First-principles data

Crystal, Symmetry, Functional, Result
SrLa2O4 (strontium lanthanum oxide), "Cmcm, orthorhombic", r²SCAN, nearest-neighbour La–O distance 2.35 Å; nearest-neighbour Sr–O distance 2.46 Å
potassium tetrachlorochromate(II) (K2CrCl4), "I4/mmm, tetragonal", r2SCAN+U+rVV10, nearest-neighbour Cr–Cl distance 2.43 Å; nearest-neighbour K–Cl distance 3.06 Å
CaMg2Pd, Cmcm, r²SCAN, nearest-neighbour Mg–Pd distance 2.76 Å; nearest-neighbour Ca–Pd distance 3.05 Å
TlFeI3 (thallium iron iodide), "Pnma, orthorhombic", r2SCAN+U+rVV10, nearest-neighbour Fe–I distance 2.75 Å; nearest-neighbour Tl–I distance 3.52 Å
ZrTi2Te (zirconium titanium telluride), "Cmcm, orthorhombic", r²SCAN, nearest-neighbour Ti–Te distance 2.75 Å; nearest-neighbour Zr–Te distance 2.91 Å
Cs3Ca2At2Cl5, I4/mmm, r2SCAN+rVV10, nearest-neighbour Ca–Cl distance 2.69 Å; nearest-neighbour Ca–At distance 3.21 Å; nearest-neighbour Cs–Cl distance 3.67 Å
SiBrCl, Cc, r2SCAN+rVV10, nearest-neighbour Si–Cl distance 2.05 Å; nearest-neighbour Si–Br distance 2.21 Å
RaVSi2O7, I4/mmm, r2SCAN+U, nearest-neighbour Si–O distance 1.61 Å; nearest-neighbour V–O distance 1.61 Å; nearest-neighbour Ra–O distance 3.01 Å
Zr6SnSb (zirconium tin antimonide), "Amm2, orthorhombic", r²SCAN, closest Zr–Zr contact distance 2.97 Å; nearest-neighbour Zr–Sb distance 3.01 Å; nearest-neighbour Zr–Sn distance 3.01 Å
CsTlRuBr6, P312, r2SCAN+rVV10, nearest-neighbour Ru–Br distance 2.50 Å; nearest-neighbour Tl–Br distance 2.86 Å; nearest-neighbour Cs–Br distance 3.55 Å
LaMn2Ge2, I4/mmm, r²SCAN, nearest-neighbour Mn–Ge distance 2.55 Å; nearest-neighbour La–Ge distance 3.27 Å
dititanium carbide (Ti2C), "Pnma, orthorhombic", r²SCAN, nearest-neighbour Ti–C distance 2.10 Å
Ca2YbTe3 (calcium ytterbium telluride), "P-3m1, trigonal", r2SCAN+rVV10, nearest-neighbour Yb–Te distance 3.14 Å; nearest-neighbour Ca–Te distance 3.16 Å
Mg8CuZn4 intermetallic, "I4/m, tetragonal", r²SCAN, nearest-neighbour Cu–Zn distance 2.55 Å; nearest-neighbour Mg–Zn distance 2.80 Å
Sc6Ni16Al7 intermetallic, "Fm-3m, cubic", r²SCAN, nearest-neighbour Ni–Al distance 2.37 Å; nearest-neighbour Sc–Ni distance 2.75 Å
C11H12Cl3N2O2PS, "P-1, triclinic", r2SCAN+rVV10, nearest-neighbour C–S distance 1.73 Å; nearest-neighbour C–Cl distance 1.77 Å
MgRuAs, Pnma, r²SCAN, nearest-neighbour Ru–As distance 2.43 Å; nearest-neighbour Mg–As distance 2.79 Å
Pu2AsCl2, "P-3m1, trigonal", r2SCAN+rVV10, nearest-neighbour Pu–Cl distance 2.85 Å; nearest-neighbour Pu–As distance 2.96 Å
Ca2Rh3Ir intermetallic, "P6_3/mmc, hexagonal", r²SCAN, closest Rh–Rh contact distance 2.61 Å; nearest-neighbour Rh–Ir distance 2.67 Å; nearest-neighbour Ca–Rh distance 3.08 Å
Rb4AuH3, Pmmm, r2SCAN+rVV10, nearest-neighbour Rb–H distance 2.89 Å; nearest-neighbour Rb–Au distance 3.20 Å
AuHfF6 (gold hafnium fluoride), "I4/mmm, tetragonal", r²SCAN, nearest-neighbour Hf–F distance 1.98 Å; nearest-neighbour Au–F distance 2.08 Å
HgSnSe (mercury tin selenide), "Cmme, orthorhombic", r2SCAN+rVV10, nearest-neighbour Sn–Se distance 2.76 Å; closest Hg–Hg contact distance 2.96 Å
NaMnPuBr6 (sodium manganese plutonium bromide), "P-31c, trigonal", r2SCAN+U+rVV10, nearest-neighbour Mn–Br distance 2.70 Å; nearest-neighbour Pu–Br distance 2.87 Å; nearest-neighbour Na–Br distance 2.95 Å
Pm3MgAlS7 (promethium magnesium aluminum sulfide), "P6_3, hexagonal", r²SCAN, nearest-neighbour Al–S distance 2.23 Å; nearest-neighbour Mg–S distance 2.54 Å; nearest-neighbour Pm–S distance 2.82 Å
Ba2BiInO6 (barium bismuth indium oxide), "Pn-3, cubic", r²SCAN, nearest-neighbour Bi–O distance 2.10 Å; nearest-neighbour In–O distance 2.15 Å; nearest-neighbour Ba–O distance 2.84 Å
Tl2SrV3F12 (thallium strontium vanadium fluoride), "C2/m, monoclinic", r2SCAN+U, nearest-neighbour V–F distance 1.88 Å; nearest-neighbour Tl–F distance 2.50 Å; nearest-neighbour Sr–F distance 2.51 Å
lithium iron(III) phosphate (Li3Fe2(PO4)3), "P2_1/c, monoclinic", r2SCAN+U, nearest-neighbour P–O distance 1.51 Å; nearest-neighbour Fe–O distance 1.89 Å; nearest-neighbour Li–O distance 1.91 Å
YCuZnAl intermetallic, "F-43m, cubic", r²SCAN, nearest-neighbour Cu–Al distance 2.82 Å; nearest-neighbour Y–Zn distance 2.82 Å
Rb4CuCo2O7 (rubidium copper cobalt oxide), "P-1, triclinic", r2SCAN+U, nearest-neighbour Co–O distance 1.74 Å; nearest-neighbour Cu–O distance 1.97 Å; nearest-neighbour Rb–O distance 2.80 Å
TiV2Au intermetallic, "P4_2/mmc, tetragonal", r²SCAN, closest V–V contact distance 2.46 Å; closest Ti–Ti contact distance 2.50 Å; nearest-neighbour V–Au distance 2.77 Å
Sr2Ir4GaSi3 (strontium iridium gallium silicide), "P-4m2, tetragonal", r²SCAN, nearest-neighbour Ir–Si distance 2.43 Å; nearest-neighbour Ir–Ga distance 2.49 Å; nearest-neighbour Sr–Ir distance 3.20 Å
ScAl2Si2, P-3m1, r²SCAN, nearest-neighbour Al–Si distance 2.47 Å; nearest-neighbour Sc–Si distance 2.84 Å